Computed values

formula, case, functional, remark, mean Bader charge per cation in cation plane 1 [e], mean Bader charge per cation in cation plane 2 [e], mean Bader charge per cation in cation plane 3 [e], mean Bader charge per cation in cation plane 4 [e], mean Bader charge per cation in cation plane 5 [e], mean Bader charge per cation in cation plane 6 [e]
ferroelectric Pca2_1 Hf0.5Zr0.5O2(111) film sandwiched between Ru(0001) electrodes under short-circuit conditions, "6 cation planes thick, ordered alloy, hcp Ru strained to fit the film, abrupt single-domain model, polarization counted from cubic fluorite, with In in place of all the outermost cations and 1/2 O removed for each outermost cation at its top interface, polarized away from the top interface, planes counted from the interface that the polarization points away from", r2SCAN+rVV10, not checked against measurements, 1.62, 2.67, 2.67, 2.67, 2.67, 2.53
FE Hf0.5Zr0.5O2(111) (Pca2_1) between (111)-oriented iridium plates with no voltage across them, "6 cation planes thick, ordered alloy, fcc Ir strained to fit the film, abrupt single-domain model, polarization counted from cubic fluorite, with 1/2 O removed for each outermost cation at its top interface, polarized away from the top interface, planes counted from the interface that the polarization points away from", r2SCAN+rVV10, not checked against measurements, 2.47, 2.67, 2.67, 2.67, 2.67, 2.55
Pt(111)/w-Al0.67Sc0.33N(0001)/Pt(111) capacitor in short circuit, "8 cation planes thick, ordered alloy with zigzag chains of the rarer cation, fcc Pt strained to fit the film, abrupt single-domain model, polarized from bottom to top, with one N vacancy in the layer of cation plane 4 from the bottom, one per 55 Å², neutral cell, planes counted from the interface that the polarization points away from", r2SCAN+rVV10, not checked against measurements, 2.23, 2.23, 2.22, 1.99, 2.22, 2.22
"shorted parallel-plate capacitor made of (0001)-oriented WZ Al0.67Sc0.33N and (111)-oriented, titanium-terminated TiN electrodes", "8 cation planes thick, ordered alloy with zigzag chains of the rarer cation, rock-salt TiN strained to fit the film, abrupt single-domain model, with Mo in place of the metal of the electrode's first plane at its top interface, polarized away from the top interface, planes counted from the interface that the polarization points away from", r2SCAN+rVV10, not checked against measurements; the electrode is strained by up to 5.6%; an electrode reconstructed, 2.17, 2.23, 2.23, 2.23, 2.23, 2.23